1. amorphous SiO<sub>2</sub> with 4.1 OH groups/nm², C atom (bonded to 2 H, C and Al; one of 3 alike) of intact adsorbed AlEt3, adsorption density 0.69 nm⁻²: PBEsol ΔSCF on r²SCAN+rVV10 geometries (remark: its lab check passed, but had no case like this; one small patch, and a learned potential made the glass; the surface is metastable, as it has a lower form; at best metastable, as a reacted form is lower) E<sub>B</sub>(C 1s) (adsorbate-free surface E<sub>vac</sub> = 0, calibrated to one experimental line) 288.47 eV